Task: estimate the r2SCAN+rVV10 result for C14H11ClN2O (space group P-1, no. 2).
Answer: effective mass of electrons 5.10 m_e

Task: estimate the r2SCAN+U result for TlMnCl3 (space group Pnma, no. 62).
Answer: effective mass of electrons 1.00 m_e

Task: estimate the r²SCAN result for Sr2NdBiO6 (space group P21/c).
Answer: effective mass of electrons 0.57 m_e

Q: What does r2SCAN+rVV10 give for Fr2CaI2Cl2 (space group I4/mmm, no. 139)?
A: The effective mass of electrons is 0.33 m_e.